formula, case, functional, remark, result
"gallium zinc oxide (amorphous, 5 Ga per 1 Zn)", "Ga atom (with a share of the trapped electrons; neighbours O at 1.86, 1.88 and 1.98 Å; nearest metal Ga at 2.38 Å; 1.7 Å from the defect) at an O vacancy with one H 3.9 Å away (charge -1; as H on metal; the missing O was bonded to 2 Ga and 2 Zn; the metals nearest to the vacant site are Ga at 1.4 Å, Ga at 1.7 Å, Ga at 2.1 Å, Ga at 3.0 Å and Ga at 3.6 Å)", HSE06 ΔSCF on r2SCAN geometries, "not checked against measurements; a learned potential made the glass; metals trap two of the electrons; without the cell's charged background, about 0.2 eV higher per unit of positive charge", "EB(Ga 2p) − ⟨EB(Ga 2p, defect-free film)⟩ -0.54 eV"
aqueous cleavage of the Si-O bond of Si(OH)2-O in the ring Si(OH)2O(Si(OH)2O) (a cluster model of strained SiO2) by HF with H3O⁺, "3 extra explicit H2O, [preassociated etchant] = 1 M, associative mechanism", ωB97M-V/C-PCM//B3LYP-D4, "this method missed its lab check; no saddle was found, so a constrained structure stands in for it; in ωB97M-V/SMD it lies below a neighboring minimum, so is no barrier from that side", Gibbs free energy of TS2 (Si–O bond cleavage) relative to the separated reactants at 25 °C -15.1 kJ/mol
a-InGaZnO4 model prepared by cooling at 3 K/ps, "O atom (bonded to 1 In and 2 Ga; 3.52 Å from the defect) at an O vacancy with one H 3.6 Å away (charge -1; as H on metal; the missing O was bonded to 2 In and 1 Zn; the metals nearest to the vacant site are Zn at 1.4 Å, Ga at 1.5 Å, In at 2.4 Å, Zn at 2.9 Å and Zn at 3.5 Å)", HSE06 on r2SCAN geometries, "such values missed their lab check; a learned potential made the glass; metals trap two of the electrons, and in HSE06 such forms are almost never as stable as charge +1", electric quadrupole coupling constant C_Q of the O-17 nucleus 6.03 MHz
C on O's site with added H near the interface of amorphous HfO2 on amorphous In3GaZn2O8, 0.5 Å into the amorphous In3GaZn2O8 from interface 1, HSE06, one site in one model; the defect moves or rebonds away from this site; the passivant doesn't stay bonded at the defect; not checked against measurements, "energy required to remove the H atom to a free atom, with the Fermi level at the VBM of amorphous In3GaZn2O8 4.56 eV; energy released on binding a free H atom, with the Fermi level at mid-gap of amorphous In3GaZn2O8 3.43 eV; binding energy of H relative to a free H atom (positive if bound), Fermi level at the CBM of amorphous In3GaZn2O8 2.30 eV"
the sublimation Ti2(dmae)4(C2H4O2)2(s) → Ti2(dmae)4(C2H4O2)2(g) (C2H4O2 has SMILES [O-]CC[O-]), "molecular crystal, space group P-1, 1 formula unit per primitive cell", rev-vdW-DF2, "this method missed its lab check on differences between like compounds; probably too high, as the crystal has no thermal expansion or disorder", entropy change on sublimation at 298 K and 1 bar 261 J/(mol K)
"initially bare Rh(111), after adsorbing 8.0 S per nm²", 0.75 nm² cell, r2SCAN+rVV10, from a provisional projection; r2SCAN+rVV10's magnetism here may be an artefact, "average per-bond ICOHP of a 3-fold rhodium-coordinated sulfur adatom at an fcc site (S–Rh bonds) -3.20 eV; average ICOBI(S–Rh) (added S at fcc site, bound to 3 Rh) 0.53"
bixbyite Y2O3, "bismuth dopant on an yttrium site (BiY), charge -1, spin 1/2, on the Y site with 6 O at a mean 2.28 Å, about C3 symmetry, nucleus: Y with 6 O at 2.19 to 2.38 Å, 3.56 Å from the atom with the most spin, mean of 3 alike", PBEsol on HSE06 geometries, this charge is never the stable one; the isotropic part lacks core polarization, ⁸⁹Y Fermi contact coupling a_iso 0.52 MHz; anisotropic ⁸⁹Y hyperfine parameter b (A∥ = a + 2b) -0.37 MHz
"indium gallium oxide (amorphous, 1 In per 1 Ga)", "O atom (neighbours Ga at 1.87 Å (which has 4 O), In at 2.00 Å (4 O), In at 2.25 Å (5 O); 2.16 Å from the defect) at an O vacancy (charge +2; the missing O was bonded to 3 In and 1 Ga; nearest metals In at 2.3 Å, Ga at 2.4 Å, In at 2.6 Å, In at 2.8 Å and In at 3.8 Å), broadened by 1 eV, energy scale aligned to the experimental peak of ZnO", r2SCAN with a full core hole, not checked against measurements; a learned potential made the glass, "σ_peak (O K-edge absorption, 1st of 5 peaks) 0.32 Mb; O K-edge absorption cross section at the 2nd of 5 peaks 0.86 Mb; photoabsorption cross-section σ at the 3rd of 5 O K-edge peaks 0.91 Mb; absolute height of the 4th of 5 oxygen K-edge XAS peaks 0.67 Mb; absolute height of the 5th of 5 oxygen K-edge XAS peaks 0.39 Mb"